Computed values

Pd7Ag6 (R-3m), (10-11) surface, 4.4 Å film by HSE06 => calculated energy gap 0.00 eV
ZnSnSi2O7 (C2/c, no. 15), neutral point defect Zn_Sn, 44-atom cell by r2SCAN => total magnetic moment per cell 2 Bohr magnetons, maximum spin magnetic moment on a single atom 0.253 Bohr magnetons
PtPdSi2(010) slab (P21/m, no. 11), 3.6 Å film by r2SCAN => surface energy σ 1.27 J/m^2
Ba3Au2Zn2As4 (P-3m1, no. 164), point defect Cd_Au, 1 in 6 by PBEsol => energy of substitution 0.91 eV
Ti3Ta3Ge4 (Amm2, no. 38) by PBEsol => V/N 15.9 Å³/atom
LaZr2CrN4 (P21/m), P substituting for N (next to 1 Cr), 1 in 16 by r2SCAN => energy of substitution 1.62 eV
MnPdAl2(110) slab (P4/mmm, no. 123), 4.0 Å film by PBEsol => average distance from each atom to its closest neighbor 2.557 Å, height difference between the highest and lowest nuclei in the film 2.204 Å, shortest interatomic distance 2.555 Å
Mg5YPt (Cmcm, no. 63), point defect Ni_Pt, 1 in 6 by HSE06 => electronic density of states near the Fermi level (within about 0.4 eV) 0.402 states/eV per atom
Fe3Co2Pd(110) slab (P4/mmm, no. 123), 5.8 Å film by PBEsol => electronic density of states near the Fermi level (within about 0.2 eV) 0.875 states/eV per atom, maximum spin magnetic moment on a single atom 2.984 Bohr magnetons
Fe3O4 (I41/amd, no. 141), point defect Ru_Fe (6-fold site), 1 in 12 by r2SCAN => lattice constant a 5.981 Å, unit-cell parameter c 8.448 Å, mean dopant-site bond length (CN = 6) 2.065 Å, change in average atomic volume 0.147 %
Sr2Ca3Zn2 (C2/m, no. 12) by LDA => V/N 32.0 Å³/atom
NaZr2VF11 (C2/m, no. 12), point defect O_F (site 4 of 5), 1 in 22 by r2SCAN+rVV10 => energy of substitution 1.60 eV
Ru2B3 (P63/mmc, no. 194) by MS2 => electronic density of states near the Fermi level (within about 0.4 eV) 0.204 states/eV per atom
LaRhIn (P31m, no. 157), neutral point defect La_In, 27-atom cell by r2SCAN => electronic density of states near the Fermi level (within about 0.4 eV) 0.690 states/eV per atom
Fe5Ga(100) slab (C2/m, no. 12), 10.3 Å film by r2SCAN => average distance from each atom to its closest neighbor 2.412 Å, height difference between the highest and lowest nuclei in the film 9.170 Å, shortest interatomic distance 2.293 Å
Y3Fe2B2N3 (I4/mmm), (100) surface, 5.1 Å film by HSE06 => electronic density of states near the Fermi level (within about 0.2 eV) 0.182 states/eV per atom, spin polarization near the Fermi level 17.23 %, maximum spin magnetic moment on a single atom 2.785 Bohr magnetons